Simulation summary

HSE06 gives a neutral Se vacancy (next to 2 Cd, 1 Hg and 1 Zn) in CdHgZn2Se4 (Pm) (32-atom cell, from the pure elements) (remark: doubtful: it includes the strain energy of another functional's geometry) a formation energy of 1.7 eV.
r2SCAN predicts that a neutral Ta-site vacancy (v_Ta) in rhombohedral TaNb₄VN₆ (#146) (48-atom cell, from the pure elements) has a formation energy of 2.6 eV.
HSE06 gives neutral antisite Mn on the Ca sublattice (Mn_Ca) in orthorhombic Ca₂MnWN₄ (#31) (32-atom cell, from the pure elements) a formation energy of 1.6 eV.
PBEsol predicts that neutral antisite Sb on the Rh sublattice (Sb_Rh) (4-fold site) in tetragonal La₂MnRh₃Sb₄ (#115) (30-atom cell, from the pure elements) has a formation energy of 2.0 eV.
LDA gives a neutral O-site vacancy (V_O) (site 4 of 5) in monoclinic La₂BiO₅ (#5) (32-atom cell, from the pure elements) (remark: doubtful: it includes the strain energy of another functional's geometry) a formation energy of 1.0 eV.
r2SCAN predicts that the neutral Li interstitial (Liᵢ) in orthorhombic Cs₄Au₂AsBi (#38) (32-atom cell, from the pure elements) (remark: doubtful) has a formation energy of 1.0 eV.
OFR2 predicts that a neutral Ag-site vacancy (V_Ag) (14-fold site) in tetragonal Sc₄ZrAg₃ (#123) (32-atom cell, from the pure elements) (remark: doubtful: it includes the strain energy of another functional's geometry) has a formation energy of 1.5 eV.
r2SCAN+SOC predicts that a neutral Bi interstitial (Biᵢ) in rhombohedral PtPd₃Bi₈ (#148) (24-atom cell, from the pure elements) (remark: doubtful: it includes the strain energy of another functional's geometry) has a formation energy of 3.1 eV.
PBEsol gives a neutral Ru-site vacancy (V_Ru) (8-fold site) in tetragonal WRu₅Si₄ (#123) (40-atom cell, from the pure elements) a formation energy of 2.5 eV.
r2SCAN+D3(BJ) predicts that a neutral Zr-site vacancy (V_Zr) (site 1 of 7) in monoclinic Zr₇C₃N₄ (#8) (42-atom cell, from the pure elements) (remark: doubtful: it includes the strain energy of another functional's geometry) has a formation energy of 6.3 eV.
r2SCAN gives a neutral As-site vacancy (V_As) in orthorhombic SrAs (#71) (32-atom cell, Sr-rich) a formation energy of -0.5 eV.
MS0 gives a neutral Mo-site vacancy (V_Mo) (site 1 of 2) in tetragonal WMo₅Al₂ (#115) (32-atom cell, from the pure elements) (remark: doubtful: it includes the strain energy of another functional's geometry) a formation energy of 3.7 eV.
HSE06 gives neutral antisite Cu on the In sublattice (Cu_In) in trigonal CaCuIn (#157) (27-atom cell, from the pure elements) (remark: doubtful: it includes the strain energy of another functional's geometry) a formation energy of 0.9 eV.
optPBE-vdW predicts that a neutral Ta-site vacancy (V_Ta) (site 1 of 3) in tetragonal Ta₃Mo₃C₄ (#99) (40-atom cell, from the pure elements) (remark: doubtful: it includes the strain energy of another functional's geometry) has a formation energy of 4.1 eV.
r2SCAN gives a neutral S-on-Si antisite in Cs2SiS3 (C2/m) (36-atom cell, from the pure elements) a formation energy of 4.1 eV.
rVV10 predicts that a neutral Se-site vacancy (V_Se) (site 4 of 4) in orthorhombic NbWMo₂Se₈ (#44) (24-atom cell, from the pure elements) (remark: doubtful: the cells may differ in a second way, such as a distortion that only some of them made, so their differences needn't come from the stated change) has a formation energy of 2.6 eV.